Compound  Symmetry  Functional  Result
MnIr3  Pmm2  DFT (r2SCAN)  Drude plasma frequency 4.60 eV; rms electron group velocity at EF 4.21 ×10⁵ m/s; ρλ 10.9 ×10⁻¹⁶ Ω m²; minimum plasma frequency 3.50 eV; ωp,max 5.94 eV; resistivity × MFP along the best axis 7.18 ×10⁻¹⁶ Ω m²
CaRh2PdC  P4/mmm  DFT (r2SCAN)  Drude plasma frequency 3.41 eV; rms electron group velocity at EF 6.11 ×10⁵ m/s; ρλ 27.6 ×10⁻¹⁶ Ω m²; minimum plasma frequency 3.06 eV; ωp,max 3.56 eV; resistivity × MFP along the best axis 23.7 ×10⁻¹⁶ Ω m²
Y3In  P63/mmc  DFT (r2SCAN)  Drude plasma frequency 2.31 eV; rms electron group velocity at EF 2.84 ×10⁵ m/s; ρλ 28.9 ×10⁻¹⁶ Ω m²; minimum plasma frequency 2.22 eV; ωp,max 2.49 eV; resistivity × MFP along the best axis 26.4 ×10⁻¹⁶ Ω m²
Sc8IrAu2  C2/m  DFT (r2SCAN)  Drude plasma frequency 1.33 eV; rms electron group velocity at EF 2.03 ×10⁵ m/s; ρλ 60.3 ×10⁻¹⁶ Ω m²; minimum plasma frequency 1.25 eV; ωp,max 1.47 eV; resistivity × MFP along the best axis 52.2 ×10⁻¹⁶ Ω m²
Nb5Si2Sb  I4/mcm  DFT (r2SCAN)  Drude plasma frequency 4.06 eV; rms electron group velocity at EF 4.77 ×10⁵ m/s; ρλ 14.9 ×10⁻¹⁶ Ω m²; minimum plasma frequency 3.93 eV; ωp,max 4.33 eV; resistivity × MFP along the best axis 13.5 ×10⁻¹⁶ Ω m²
La2IrGa7  P-4m2  DFT (r2SCAN)  Drude plasma frequency 3.20 eV; rms electron group velocity at EF 4.42 ×10⁵ m/s; ρλ 23.0 ×10⁻¹⁶ Ω m²; minimum plasma frequency 2.24 eV; ωp,max 3.59 eV; resistivity × MFP along the best axis 18.6 ×10⁻¹⁶ Ω m²
Ti2CrCu  P4/mmm  DFT (r2SCAN)  Drude plasma frequency 4.37 eV; rms electron group velocity at EF 3.43 ×10⁵ m/s; ρλ 9.65 ×10⁻¹⁶ Ω m²; spin polarization of the current 17 %
Ce2Rh6H  Fm-3m  DFT (r2SCAN)  Drude plasma frequency 5.34 eV; rms electron group velocity at EF 4.61 ×10⁵ m/s; ρλ 8.29 ×10⁻¹⁶ Ω m²
V6Cr5Ru  Immm  DFT (r2SCAN)  Drude plasma frequency 5.04 eV; rms electron group velocity at EF 4.12 ×10⁵ m/s; ρλ 9.21 ×10⁻¹⁶ Ω m²; minimum plasma frequency 4.64 eV; ωp,max 5.63 eV; resistivity × MFP along the best axis 7.52 ×10⁻¹⁶ Ω m²
SrGeN  P4/nmm  DFT (r2SCAN)  Drude plasma frequency 5.06 eV; rms electron group velocity at EF 9.47 ×10⁵ m/s; ρλ 19.8 ×10⁻¹⁶ Ω m²; minimum plasma frequency 1.85 eV; ωp,max 6.05 eV; resistivity × MFP along the best axis 14.1 ×10⁻¹⁶ Ω m²
Sc4GeCAs  I4mm  DFT (r2SCAN)  Drude plasma frequency 2.44 eV; rms electron group velocity at EF 2.59 ×10⁵ m/s; ρλ 23.3 ×10⁻¹⁶ Ω m²; minimum plasma frequency 2.42 eV; ωp,max 2.48 eV; resistivity × MFP along the best axis 21.9 ×10⁻¹⁶ Ω m²
ZrIrP  Pnma  DFT (r2SCAN)  Drude plasma frequency 1.33 eV; rms electron group velocity at EF 2.79 ×10⁵ m/s; ρλ 87.6 ×10⁻¹⁶ Ω m²; minimum plasma frequency 1.22 eV; ωp,max 1.41 eV; resistivity × MFP along the best axis 78.3 ×10⁻¹⁶ Ω m²